Computed values

| formula | space group | functional | remark | result |
|---|---|---|---|---|
| Rb3Pb2US6 | C2/m | r2SCAN+rVV10 | - | number of electrons in occupied 4p states per Rb atom 6.0; occupied Rb 4p band center relative to the valence band maximum -10.60 eV; number of electrons in occupied 6s states per Pb atom 1.9; occupied Pb 6s band center relative to the valence band maximum -6.45 eV; number of electrons in occupied 6p states per Pb atom 1.5; number of electrons in occupied 6d states per U atom 2.6 |
| Mg2O6VW | P1 | r2SCAN+U | - | calculated smallest direct gap 1.09 eV; calculated E_gap with SO coupling 0.92 eV |
| Fe6Ga6Yb | Immm | r²SCAN | metallic, and in good metals electrons carry most of the heat | Pugh's ductility index (B/G) 1.67; longitudinal speed of sound 5.15 km s⁻¹; sound velocity vT (shear mode) 2.97 km s⁻¹; average acoustic velocity 3.30 km s⁻¹; T_Debye 407 K; minimum phonon thermal conductivity 1.1 W m⁻¹ K⁻¹ |
| AlCu2Mg2 | Immm | r²SCAN | - | R(450 nm) 71 %; R(550 nm) 60 %; R(633 nm) 65 %; R(650 nm) 66 % |